compound; space group; system; theory; remark; energy of substitution [eV]
monoclinic VLaO4; P21/c; Nb_V defect, 1 in 4; GAM; -; -0.43
hexagonal In2RuHf6; P-62m; Zn_In defect, 1 in 6; MACE-MPA-0 (machine-learned potential); -; 0.11
CuGa2AsSe2; I-4m2; Cl substituting for Se, 1 in 10; mBEEF; doubtful: it includes the strain energy of another functional's geometry; 0.77
rhombohedral NbLiO3; R3c; Ca_Li defect, 1 in 8; HSE06; -; -0.27
cubic CoRuZrSc; F-43m; Ni_Co defect, 1 in 8; HSE06; doubtful: it includes the strain energy of another functional's geometry; -5.14
orthorhombic CuRu3Ti4; Pmmm; Ta_Ti defect (next to 4 Cu and 4 Ru), 1 in 16; HSE06; -; 0.41
pyrite IrO2; -; Br_O defect, 1 in 16; SevenNet-0 (machine-learned potential); -; 3.76
trigonal InCuLu; P31m; Sc_Lu defect, 1 in 9; HSE06; -; 0.13
alpha-GeSe; -; Te_Ge defect, 1 in 16; LDA; doubtful: it includes the strain energy of another functional's geometry; 1.40
tetragonal Si4CGe3; P-4m2; P_Ge defect (site 1 of 2), 1 in 12; MACE-MPA-0 (machine-learned potential); -; -0.71
rhombohedral AlGa3In2N6; R3; O_N defect (site 4 of 4), 1 in 12; HSE06; doubtful: it includes the strain energy of another functional's geometry; -1.04
Hf2NiAsP; P63/mmc; Pt substituting for Ni, 1 in 6; MACE-MPA-0 (machine-learned potential); -; 0.81
orthorhombic Cu3SbS4; Pmn21; Hf_Sb defect, 1 in 4; r2SCAN+SOC; doubtful: it includes the strain energy of another functional's geometry; -4.01
monoclinic PtYCa2Sr; P2/m; K_Sr defect, 1 in 6; PBEsol; -; 0.44
tetragonal FeMo2B2; P4/mbm; C_B defect, 1 in 12; r²SCAN; -; 1.87
monoclinic Mo2Zn3O9; P21/m; Ag_Mo defect (site 2 of 2), 1 in 4; HSE06; doubtful: it includes the strain energy of another functional's geometry; 15.53
cubic NiCo4Nb; F-43m; Hf_Nb defect, 1 in 4; PBEsol; -; -0.56
trigonal ordered SnS0.75Se1.25; P3m1; I_Se defect (site 2 of 5), 1 in 15; SevenNet-l3i5+D3(BJ) (machine-learned potential); -; -0.42
tetragonal Al3PdRh2; P4/mmm; Ni_Pd defect, 1 in 4; PBEsol; -; 0.56
Sc6GeS5; C2/m; Se substituting for S (site 3 of 3), 1 in 20; MACE-MPA-0 (machine-learned potential); -; 0.59
trirutile Bi2MgO6; -; Pb_Bi defect, 1 in 8; HSE06; doubtful: it includes the strain energy of another functional's geometry; 2.55
tetragonal CoIrFe4Si2; P-4m2; Sn_Si defect, 1 in 8; mBEEF; doubtful: it includes the strain energy of another functional's geometry; 1.73
trigonal Al3Cu2NiZr3; P31m; Ag_Cu defect, 1 in 6; r2SCAN+rVV10; -; 0.75
monoclinic In2Pd7Ba3; C2/m; Pb_In defect, 1 in 6; PET-OMAD-S (machine-learned potential); -; 0.66